DFT results

[rev-vdW-DF2] an adlayer of atomic Ru on Ru(0001), 1.02 nm² cell (remark: lies above a mixture of thinner and denser layers in rev-vdW-DF2): electron work function at a surface coverage of 9.8 nm⁻² = 4.79 eV, Δq_Bader per adsorbate (mean, negative for electron gain) at 9.8 nm⁻² = -0.05 e, electron work function at a surface coverage of 11.8 nm⁻² = 4.94 eV, Δq_Bader per adsorbate (mean, negative for electron gain) at 11.8 nm⁻² = -0.05 e, electron work function at a surface coverage of 13.8 nm⁻² = 5.04 eV, Δq_Bader per adsorbate (mean, negative for electron gain) at 13.8 nm⁻² = -0.05 e